{"formula": "KLiTlTaSe4", "sg": "I222", "xc": "TM", "ΔHf [eV atom⁻¹]": -0.90}
{"formula": "RbAlAsH", "sg": "P3m1", "xc": "PET-OMat-S (machine-learned potential)", "G_VRH [GPa]": 20.01, "E_VRH [GPa]": 49.61, "c11 [GPa]": 77.16, "c12 [GPa]": 21.56, "c13 [GPa]": 16.00, "c33 [GPa]": 40.21}
{"formula": "CdZnIn4O8", "sg": "R3m", "xc": "optPBE-vdW", "ΔHf [eV atom⁻¹]": -1.62}
{"formula": "AsGaGeSe", "sg": "No. 156", "xc": "r2SCAN+D3(BJ)", "V/N [Å³ per atom]": 24.4}
{"formula": "Al₂BiGa₂P₂Sb", "sg": "No. 25", "xc": "HSE06", "Debye temperature derived from elastic moduli [K]": 321.0}
{"formula": "CuSi", "sg": "No. 71", "xc": "r2SCAN", "lowest Γ-point phonon frequency excluding acoustic modes (imaginary reported as negative) [1/cm]": 87.04}
{"formula": "In₃Pb₂Sb₃Sn", "sg": "No. 146", "xc": "r2SCAN", "ΔHf [eV atom⁻¹]": -0.04}
{"formula": "Ta6CN5", "sg": "Amm2", "xc": "PBEsol", "V/N [Å³ per atom]": 11.3}
{"formula": "GaIn₂SeTe₂", "sg": "No. 164", "case": "(11-20) in-plane biaxial strain of +3%, no out-of-plane cell relaxation", "xc": "HSEsol", "calculated Eg [eV]": 0.00}
{"formula": "In₂Ni", "sg": "No. 225", "case": "fixed AuIn₂ cell", "xc": "PBEsol+DMFT", "calculated Eg [eV]": 0.00}
{"formula": "AgLiPd₂Zr₂", "sg": "No. 38", "xc": "MACE-MPA-0 (machine-learned potential)", "remark": "without LO-TO splitting", "top zone-centre optical mode [1/cm]": 421}
{"formula": "Ga₂Se₂SrTe₂", "sg": "No. 66", "xc": "PBEsol", "CBM effective mass [m₀]": 0.31}
{"formula": "Ca2Zn3Al", "sg": "Cm", "xc": "r2SCAN", "EPC constant λ": 0.322, "mean free path le of conduction electrons at 300 K [nm]": 9.548}
{"formula": "Y6SbO12", "sg": "R-3", "xc": "LDA", "ΔHf [eV atom⁻¹]": -3.55}
{"formula": "AuBrRb₂", "sg": "No. 123", "xc": "PBEsol", "remark": "doubtful", "CBM effective mass [m₀]": 0.38}
{"formula": "L12 Co₃Ti", "sg": "No. 221", "case": "-2.4% equibiaxial strain in (111)", "xc": "PBEsol", "remark": "doubtful: the cells may be in different spin or electronic states, so their differences needn't come from the stated change", "E_strained − E_unstrained [meV atom⁻¹]": 8.533, "mean in-plane normal stress in the tension-positive convention [GPa]": -10.71}
{"formula": "GeS₂Zn", "sg": "No. 156", "case": "fixed ZnGeSe₂ cell", "xc": "r2SCAN+rVV10", "calculated smallest direct gap [eV]": 1.963}
{"formula": "ordered In₀.₅Al₀.₅Ge", "sg": "No. 123", "xc": "PBEsol", "V/N [Å³ per atom]": 19.9}
{"formula": "Cl₆GaGeRb", "sg": "No. 149", "xc": "LDA", "ΔHf [eV atom⁻¹]": -1.36}
{"formula": "RbYSSe", "sg": "R3m", "xc": "PBEsol", "ΔHf [eV atom⁻¹]": -1.84}
{"formula": "Cu₄HfIr", "sg": "No. 216", "xc": "SOGGA11", "V/N [Å³ per atom]": 14.0}
{"formula": "layered LiMnO₂", "xc": "PBEsol", "remark": "not the ground state", "lowest Γ-point phonon frequency excluding acoustic modes (imaginary reported as negative) [1/cm]": 122.8}
{"formula": "CeHS", "sg": "No. 194", "xc": "rev-vdW-DF2+U", "total magnetic moment per atom [μB/atom]": 0.32}
{"formula": "Pt", "sg": "Fm-3m", "case": "+1.5% biaxial strain in the (111) plane", "xc": "GFN1-xTB (tight binding)", "E_strained − E_unstrained [meV atom⁻¹]": -3.624, "mean in-plane normal stress in the tension-positive convention [GPa]": -0.906}